Compound & Symmetry & Case & Theory & Remark & Result \\
\hline
rock-salt columbium carbide & Fm$\bar{3}$m, No. 225 & +1.6% biaxial strain in (110), no Poisson relaxation & r2SCAN & - & DOS within ~0.2 eV of E$_{F}$ 0.367 states/eV per atom; average band velocity magnitude at E$_{F}$ 8.141 10⁵ m/s; E$_{strained}$ − E$_{unstrained}$ 13.05 meV per atom; ⟨σ$_{∥}$⟩ (tension positive) 11.22 GPa \\
V$_{4}$Pd$_{3}$Pt & Fmm2, No. 42 & in the Ti$_{4}$Pd$_{3}$Pt lattice & r2SCAN & - & DOS within ~0.2 eV of E$_{F}$ 0.961 states/eV per atom; near-E$_{F}$ spin polarization 11.03 %; largest single-site spin moment (m$_{max}$) 1.535 μ_B \\
Lu$_{2}$ZnSi$_{2}$ & Immm, No. 71 & - & HSE06 & - & DOS within ~0.2 eV of E$_{F}$ 0.470 states/eV per atom \\
WRu$_{3}$ & Pm$\bar{3}$m, No. 221 & - & HSE06 & - & DOS within ~0.2 eV of E$_{F}$ 0.695 states/eV per atom; average band velocity magnitude at E$_{F}$ 6.011 10⁵ m/s \\
SbInPAs & R3m, No. 160 & - & OFR2 & - & DOS within ~0.2 eV of E$_{F}$ 0.143 states/eV per atom \\
TiVCN & R3m & - & PBEsol & - & DOS within ~0.2 eV of E$_{F}$ 0.416 states/eV per atom; average band velocity magnitude at E$_{F}$ 4.325 10⁵ m/s \\
NbPtS$_{4}$ & P2/m, No. 10 & - & rVV10 & - & DOS within ~0.2 eV of E$_{F}$ 0.625 states/eV per atom \\
Ru$_{8}$Ag & I4/mmm, No. 139 & in the Ni$_{8}$Ag lattice & PBEsol & - & DOS within ~0.2 eV of E$_{F}$ 0.679 states/eV per atom \\
Sr2Zn3Ga4Sn & P-4m2 & - & AM05 & - & DOS within ~0.2 eV of E$_{F}$ 0.347 states/eV per atom \\
Au$_{3}$InBi & P3m1, No. 156 & ε$_{biax}$ = +3% in the (0001) plane & LDA & - & DOS within ~0.2 eV of E$_{F}$ 0.353 states/eV per atom \\
HfZrSeTe5 & Pm & - & rev-vdW-DF2 & - & DOS within ~0.2 eV of E$_{F}$ 0.296 states/eV per atom \\
Au4Zn4Ge & I4/mmm & - & r²SCAN+SOC & - & DOS within ~0.2 eV of E$_{F}$ 0.278 states/eV per atom \\
In$_{2}$Cu$_{3}$SnSb$_{3}$ & Cm, No. 8 & -3% axial strain in the [010] direction & r2SCAN & doubtful & DOS within ~0.2 eV of E$_{F}$ 0.431 states/eV per atom \\
Mn$_{4}$FePtPd$_{4}$ & P4mm, No. 99 & - & PBEsol+SOC & not the ground state & DOS within ~0.2 eV of E$_{F}$ 0.514 states/eV per atom; largest single-site spin moment (m$_{max}$) 3.932 μ_B; maximum absolute local orbital moment 0.087 μ_B \\
Ir$_{2}$Co$_{7}$Ni & P3m1, No. 156 & P = 20 GPa & LDA & - & DOS within ~0.2 eV of E$_{F}$ 1.125 states/eV per atom; near-E$_{F}$ spin polarization -4.29 %; largest single-site spin moment (m$_{max}$) 1.534 μ_B \\
WReSeS3 & - & sheet & r2SCAN & - & DOS within ~0.2 eV of E$_{F}$ 0.493 states/eV per atom \\